We ran BEEF-vdW on rescaled rev-vdW-DF2 geometries on atomic fluorine incorporated interstitially just below the Si-terminated (011) facet of PtSi (axes b < a < c, F adlayer of 10.1 atoms/nm² (8 per cell), minimum-energy site ≤ 2.37 Å deep for the most weakly bound atom, with the rest left on the surface) (remark: the same calculation in rev-vdW-DF2 missed its lab check on pure metals; the layer reconstructs the surface, and other reconstructions may be lower; metastable, as a structure with a displaced host atom lies lower; reference state: metastable, as a structure with a displaced host atom lies lower) and found that its energy relative to F on the surface is 3.04 eV.
We ran BEEF-vdW on rescaled rev-vdW-DF2 geometries on F incorporated interstitially just under the mixed Co–Si termination of CoSi₂(110) (least strongly bound atom of the F adlayer (9.9 nm⁻², 8 per cell), lowest-energy site at a depth of 2.15 to 4.3 Å, other adatoms remaining on the surface) (remark: the same calculation in rev-vdW-DF2 missed its lab check on pure metals; the layer reconstructs the surface, and other reconstructions may be lower; a host atom moved far off its site; reference state: metastable, as a structure with a displaced host atom lies lower) and found that its energy relative to F on the surface is 3.17 eV.
We ran rev-vdW-DF2 on atomic fluorine incorporated interstitially just below the Sc-terminated (010) facet of ScSi (axes c < a < b, the most weakly bound atom of an adsorbed layer of 5.2 F atoms/nm² (3 per cell), with the others left on the surface, most stable site up to 2.15 Å deep) (remark: this method missed its lab check on pure metals) and found that its energy relative to F on the surface is 2.71 eV.
When subsurface interstitial F under the Mo/Si-terminated tetragonal MoSi2(110) surface (the most weakly bound atom of an adsorbed layer of 9.3 F atoms/nm² (5 per cell), with the others left on the surface, most stable site 2.15 to 4.3 Å deep) is calculated with rev-vdW-DF2 (remark: this method missed its lab check on pure metals; metastable, as a structure with a displaced host atom lies lower; reference state: metastable, as a structure with a displaced host atom lies lower), the energy relative to F on the surface is 4.55 eV.